{"formula": "bare Ru(0001)", "case": "C atom (in CH3Cl2Si; bonded to 3 H and Si) of reacted SiMeCl3 (split into CH3Cl2Si (on Ru) and Cl (on Ru)), coverage 0.99 per nm²", "xc": "r²SCAN ΔSCF on r²SCAN+rVV10 geometries", "remark": "its lab check passed, but had no case like this; other products may be lower", "core-level C 1s binding energy (from the Fermi level, calibrated to one measured line) [eV]": 283.98}
{"formula": "bare α-Al2O3(0001)", "case": "C atom (bonded to 2 H, C and Ga, and to Al of the surface) of intact adsorbed GaEt3, coverage 0.73 per nm²", "xc": "HSE06 ΔSCF on r²SCAN+rVV10 geometries", "remark": "its lab check passed, but had no case like this; at best metastable, as a reacted form is lower", "core-level C 1s binding energy (from the vacuum level of the adsorbate-free surface, calibrated to one measured line) [eV]": 289.38}
{"formula": "uncovered (110) face of molybdenum", "case": "C atom (in C12H11Mo; bonded to H, 2 C and Mo, and to Mo of the surface; C-C 1.43 to 1.45 Å, C-Mo 2.22 Å, C-surface Mo 2.35 Å) of reacted Mo(C6H6)2 (split into C12H11Mo (on Mo) and H (on Mo)), coverage 0.89 per nm²", "xc": "r²SCAN ΔSCF on r²SCAN+rVV10 geometries", "remark": "its lab check passed, but had no case like this; other products may be lower", "core-level C 1s binding energy (from the Fermi level, calibrated to one measured line) [eV]": 284.68}
{"formula": "bare β-Si3N4(0001)", "case": "C atom (bonded to H and 2 C, and to Si of the surface; C-C 1.47 to 1.57 Å, C-surface Si 1.95 Å) of intact adsorbed aniline, coverage 0.67 per nm²", "xc": "PBEsol ΔSCF on r²SCAN+rVV10 geometries", "remark": "its lab check passed, but had no case like this; the surface is metastable, as it has a lower form", "core-level C 1s binding energy (from the vacuum level of the adsorbate-free surface, calibrated to one measured line) [eV]": 290.42}
{"formula": "gaseous bis(1-dimethylamino-2-methyl-2-propoxo)germanium (Ge(dmamp)2)", "case": "C atom (bonded to 2 H, N and C; C-N 1.47 Å, C-C 1.56 Å), isolated molecule", "xc": "PBEsol ΔSCF on r²SCAN+rVV10 geometries", "core-level C 1s binding energy (from the vacuum level, calibrated to one measured line) [eV]": 290.72, "core-level C 1s binding-energy shift (relative to C bonded to 4 H in gaseous CH4) [eV]": -0.12}
{"formula": "hydroxylated m-HfO2(-111) slab with 2.3 singly coordinated and 2.3 bridge-bonded OH groups per nm² of surface", "case": "C atom (in C4H11HfN2; bonded to 3 H and N; one of 3 alike) of the adsorbed product of the step O-Hf(NMe2)3* → O-Hf(NMe2)(NMeCH2)* + HNMe2 (earlier: Hf(NMe2)4 binds at O-H and loses NMe2 as HNMe2), coverage 0.76 per nm²", "xc": "PBEsol ΔSCF on r²SCAN+rVV10 geometries", "remark": "its lab check passed, but had no case like this; the product may have lower forms", "core-level C 1s binding energy (from the vacuum level of the adsorbate-free surface, calibrated to one measured line) [eV]": 290.50}
{"formula": "clean NiSi(010) surface (indexed in Pnma with b as the shortest axis)", "case": "C atom (bonded to 3 H and Ga, and to Ni of the surface) of intact adsorbed GaMe3, coverage 0.89 per nm²", "xc": "r²SCAN ΔSCF on r²SCAN+rVV10 geometries", "remark": "its lab check passed, but had no case like this; the thin slab distorts; the surface is metastable, as it has a lower form; at best metastable, as a reacted form is lower", "core-level C 1s binding energy (from the Fermi level, calibrated to one measured line) [eV]": 283.36}
{"formula": "dehydrated amorphous SiO2 with strained, exposed Si sites and 1.4 free OH/nm²", "case": "C atom (bonded to O and 2 C; one of 2 alike) of intact adsorbed acetylacetone (enol), coverage 0.69 per nm²", "xc": "HSE06 ΔSCF on r²SCAN+rVV10 geometries", "remark": "its lab check passed, but had no case like this; one small patch, and a learned potential made the glass; the surface is metastable, as it has a lower form; at best metastable, as a reacted form is lower; less sure, as electrons probably drifted into a level that the hole pulls down", "core-level C 1s binding energy (from the vacuum level of the adsorbate-free surface, calibrated to one measured line) [eV]": 294.04}
{"formula": "Ir(111) slab with a p(2×2) array of O adatoms in threefold fcc positions (¼ monolayer)", "case": "C atom (in CO; bonded to O, and to 3 Ir of the surface) of reacted Mo(CO)6 (split into C5MoO5 (on Ir and O) and CO (on Ir)), coverage 0.98 per nm²", "xc": "r²SCAN ΔSCF on r²SCAN+rVV10 geometries", "remark": "its lab check passed, but had no case like this; other products may be lower", "core-level C 1s binding energy (from the Fermi level, calibrated to one measured line) [eV]": 285.49}
{"formula": "bare TiN(100)", "case": "C atom (in C4H12NSi; bonded to 3 H and Si; one of 2 alike) of the adsorbed product of the step SiMe2(NMe2)2 → SiMe2(NMe2)* + NMe2*, coverage 0.86 per nm²", "xc": "r²SCAN ΔSCF on r²SCAN+rVV10 geometries", "remark": "its lab check passed, but had no case like this; the product may have lower forms; the hole is probably overscreened in this small cell", "core-level C 1s binding energy (from the Fermi level, calibrated to one measured line) [eV]": 284.79}
{"formula": "pristine am-InGaZnO4 surface", "case": "C atom (in C6H16NSi; bonded to 3 H and C; one of 4 alike) of reacted SiH3(NiPr2) (split into C6H16NSi (on Ga and O) and H (on Zn)), coverage 0.86 per nm²", "xc": "PBEsol ΔSCF on r²SCAN+rVV10 geometries", "remark": "its lab check passed, but had no case like this; one small patch, and a learned potential made the glass; other products may be lower", "core-level C 1s binding energy (from the vacuum level of the adsorbate-free surface, calibrated to one measured line) [eV]": 290.70}
{"formula": "hydroxylated monoclinic ZrO2(-111) surface (4.5 bridging OH/nm²)", "case": "C atom (in C5H6OZr; bonded to H, 2 C and Zr; one of 5 alike) of the adsorbed product of the step (O)2Zr(C5H5)(NMe2)* + H2O → (O)2Zr(C5H5)(OH)* + HNMe2 (earlier: ZrCp(NMe2)3 binds at O-H and loses NMe2 as HNMe2, then the grafted group loses NMe2 as HNMe2 to another O-H), coverage 0.75 per nm²", "xc": "PBEsol ΔSCF on r²SCAN+rVV10 geometries", "remark": "its lab check passed, but had no case like this; the product may have lower forms", "core-level C 1s binding energy (from the vacuum level of the adsorbate-free surface, calibrated to one measured line) [eV]": 289.32}
{"formula": "gaseous trimethylantimony (SbMe3)", "case": "C atom (bonded to 3 H and Sb; one of 3 alike), isolated molecule", "xc": "PBEsol ΔSCF on r²SCAN+rVV10 geometries", "remark": "its lab check passed, but lacked some of these elements", "core-level C 1s binding energy (from the vacuum level, calibrated to one measured line) [eV]": 289.86, "core-level C 1s binding-energy shift (relative to C bonded to 4 H in gaseous CH4) [eV]": -0.98}
{"formula": "bare RuAl(110)", "case": "C atom (bonded to O and Co, and to 2 Ru and Al of the surface; one of 2 alike) of intact adsorbed Co(CO)3(NO), coverage 1.00 per nm²", "xc": "RPBE ΔSCF on r²SCAN+rVV10 geometries", "remark": "its lab check passed, but had no case like this; at best metastable, as a reacted form is lower", "core-level C 1s binding energy (from the Fermi level, calibrated to one measured line) [eV]": 285.32}
{"formula": "diamond(100)-(2×1), with one H on each dimer atom", "xc": "PBEsol ΔSCF on r²SCAN+rVV10 geometries", "core-level C 1s binding energy (interior line, about 3 Å deep, from the vacuum level, calibrated to one measured line) [eV]": 288.48}
{"formula": "p(2×2) asymmetric-dimer reconstruction of clean Si(100)", "case": "C atom (in C8H24N4Ta; bonded to 3 H and N; one of 8 alike) of reacted Ta(NMe2)5 (split into C6H18N3Ta (on Si) and 2 × C2H6N (on Si)), coverage 0.85 per nm²", "xc": "HSE06 ΔSCF on r²SCAN+rVV10 geometries", "remark": "its lab check passed, but had no case like this; other products may be lower", "core-level C 1s binding energy (from the vacuum level of the adsorbate-free surface, calibrated to one measured line) [eV]": 291.37}
{"formula": "uncovered (111) face of copper", "case": "C atom (bonded to H, N and 2 C; one of 2 alike) of intact adsorbed SiH3(NiPr2), coverage 1.14 per nm²", "xc": "PBEsol ΔSCF on r²SCAN+rVV10 geometries", "remark": "its lab check passed, but had no case like this; at best metastable, as a reacted form is lower; the hole is probably overscreened in this small cell", "core-level C 1s binding energy (from the Fermi level, calibrated to one measured line) [eV]": 285.66}
{"formula": "clean NiAl(110) surface", "case": "C atom (bonded to O and Co; one of 2 alike) of intact adsorbed Co(CO)3(NO), coverage 1.08 per nm²", "xc": "PBEsol ΔSCF on r²SCAN+rVV10 geometries", "remark": "its lab check passed, but had no case like this", "core-level C 1s binding energy (from the Fermi level, calibrated to one measured line) [eV]": 286.39}
{"formula": "p(2×2) asymmetric-dimer reconstruction of clean Ge(100)", "case": "C atom (in CH3AlCl; bonded to 3 H and Al) of reacted AlMe2Cl (split into CH3AlCl (on Ge) and CH3 (on Ge)), coverage 0.78 per nm²", "xc": "PBEsol ΔSCF on r²SCAN+rVV10 geometries", "remark": "its lab check passed, but had no case like this; other products may be lower", "core-level C 1s binding energy (from the vacuum level of the adsorbate-free surface, calibrated to one measured line) [eV]": 287.83}
{"formula": "clean AlN(10-10) surface", "case": "C atom (bonded to 2 H, O and C) of intact adsorbed EtOH, coverage 1.08 per nm²", "xc": "HSE06 ΔSCF on r²SCAN+rVV10 geometries", "remark": "its lab check passed, but had no case like this; at best metastable, as a reacted form is lower", "core-level C 1s binding energy (from the vacuum level of the adsorbate-free surface, calibrated to one measured line) [eV]": 292.44}
{"formula": "monoclinic HfO2(010) slab contacted on both sides by TiN(001)", "case": "added C atom (bonded to 1 Ti at 2.03 Å and 3 Hf at 2.06 to 2.44 Å; 2.2 Å into the monoclinic HfO2(010) from the electrode's outer plane) at C on O's site (2.2 Å into the monoclinic HfO2(010) from the electrode's outer plane) in a stack", "xc": "PBEsol ΔSCF on r²SCAN geometries", "remark": "atoms' shifts narrowly missed their lab check; one small model of the interface; the stack has a lower, rebuilt form; includes a wider rearrangement of the stack; the oxide's binding energies are probably too high", "core-level C 1s binding energy (from the Fermi level, calibrated to one measured line) [eV]": 281.62}
{"formula": "gaseous acetic acid (AcOH)", "case": "C atom (bonded to 2 O and C), isolated molecule", "xc": "RPBE ΔSCF on r²SCAN+rVV10 geometries", "core-level C 1s binding energy (from the vacuum level, calibrated to one measured line) [eV]": 294.97, "core-level C 1s binding-energy shift (relative to C bonded to 4 H in gaseous CH4) [eV]": 4.13}